{"formula": "wurtzite GaP", "sg": "P63mc", "xc": "r2SCAN", "total energy per atom referenced to the zinc-blende (B3) structure [meV atom⁻¹]": 10.63}